Q: What does rev-vdW-DF2 give for NbSn2S2Se4 (space group P3m1) (remark: doubtful: it includes the strain energy of another functional's geometry)?
A: The formation energy from the elements is -0.5 eV/atom.

Task: estimate the SevenNet-0 (machine-learned potential) result for TlCdFBr2 (space group P21/m) (remark: doubtful: it includes the strain energy of another functional's geometry).
Answer: formation energy from the elements -1.3 eV/atom

Q: What does DFT-PBEsol give for Mn2Fe4AlSn5 (space group Immm)?
A: The formation energy from the elements is -0.1 eV/atom.

Task: estimate the PET-MAD-S 1.6 (machine-learned potential) result for K6Au2IBr3 (space group C2).
Answer: formation energy from the elements -1.4 eV/atom

Q: What does DFT-r2SCAN give for Hf2TaAlC4 (space group Pmmm)?
A: The formation energy from the elements is -0.7 eV/atom.

Task: estimate the DFT-HSE06 result for Sn3Hg2PbS6 (space group P-31m).
Answer: formation energy from the elements -0.2 eV/atom

Q: What does DFT-HSE06 give for LiRuF6 (space group P312)?
A: The formation energy from the elements is -2.2 eV/atom.

Q: What does optB88-vdW give for TlGaSSe (space group R3m) (remark: doubtful: it includes the strain energy of another functional's geometry)?
A: The formation energy from the elements is -0.4 eV/atom.

Q: What does DFT-r2SCAN give for Pb5SnS4Se2 (space group P-3m1)?
A: The formation energy from the elements is -0.6 eV/atom.

Q: What does MACE-MPA-0 (machine-learned potential) give for RhCo2Sn (space group P4/mmm)?
A: The formation energy from the elements is 0.0 eV/atom.

Task: estimate the MS-PBEl result for Ti2CAs (space group P63/mmc).
Answer: formation energy from the elements -1.0 eV/atom

Q: What does DFT-HSE06 give for RhAsS (space group P213) (remark: doubtful: it includes the strain energy of another functional's geometry)?
A: The formation energy from the elements is -0.9 eV/atom.

Q: What does DFT-PBEsol give for FrScTe2 (space group P63/mmc)?
A: The formation energy from the elements is -1.2 eV/atom.

Q: What does PET-OMAD-S (machine-learned potential) give for Zr5VN6 (space group P-3m1) (remark: not the ground state)?
A: The formation energy from the elements is -1.8 eV/atom.

Task: estimate the PET-OMat-S (machine-learned potential) result for KAgCl2 (space group R-3m).
Answer: formation energy from the elements -1.3 eV/atom

Q: What does rev-vdW-DF2 give for CaLiAl (space group P-62m) (remark: doubtful: it includes the strain energy of another functional's geometry)?
A: The formation energy from the elements is -0.1 eV/atom.

Q: What does PET-OMat-S (machine-learned potential) give for Hf2ZrNbN4 (space group P4mm)?
A: The formation energy from the elements is -1.6 eV/atom.

Q: What does MS1 give for Cd4Br3Cl5 (space group Pm) (remark: doubtful: it includes the strain energy of another functional's geometry)?
A: The formation energy from the elements is -1.0 eV/atom.

Task: estimate the DFT (LDA) result for Ca2Sn2AsP (space group P4mm) (remark: doubtful: it includes the strain energy of another functional's geometry).
Answer: formation energy from the elements -0.8 eV/atom

Task: estimate the DFT-HSE06 result for LuSH (space group P-6m2) (remark: doubtful: it includes the strain energy of another functional's geometry).
Answer: formation energy from the elements -1.6 eV/atom

Q: What does DFT-HSE06 give for MoPtNi2 (space group I4/mmm) (remark: doubtful: it includes the strain energy of another functional's geometry)?
A: The formation energy from the elements is 0.0 eV/atom.

Q: What does DFT-HSE06 give for InAl6Sb3As4 (space group C2/m)?
A: The formation energy from the elements is -0.1 eV/atom.

Task: estimate the DFT-r2SCAN result for RbAgZrF6 (space group P312).
Answer: formation energy from the elements -3.2 eV/atom

Q: What does r2SCAN+D3(BJ) give for CsRbTeSe (space group P3m1) (remark: doubtful: it includes the strain energy of another functional's geometry)?
A: The formation energy from the elements is -1.1 eV/atom.

Q: What does DFT-r2SCAN give for Li2LaInO4 (space group I-42m)?
A: The formation energy from the elements is -2.4 eV/atom.

Task: estimate the DFT-HSE06 result for Ca2CoPt3 (space group R-3m) (remark: not the ground state).
Answer: formation energy from the elements -0.9 eV/atom

Q: What does DFT-r2SCAN give for Pd3FeCu2 (space group P4/mmm)?
A: The formation energy from the elements is -0.2 eV/atom.

Q: What does DFT-r2SCAN give for MoIr2Cu (space group I4/mmm)?
A: The formation energy from the elements is -0.2 eV/atom.

Task: estimate the DFT-HSE06 result for Al2In2AsSb3 (space group C2).
Answer: formation energy from the elements -0.3 eV/atom

Q: What does revTPSS give for B2 VRu (space group Pm-3m)?
A: The formation energy from the elements is -0.2 eV/atom.

Q: What does RPA@PBEsol give for AuNi3 (space group Pm-3m) (remark: doubtful: it includes the strain energy of another functional's geometry)?
A: The formation energy from the elements is 0.0 eV/atom.

Q: What does DFT-HSE06 give for Ca3InN (space group Pm-3m)?
A: The formation energy from the elements is -0.6 eV/atom.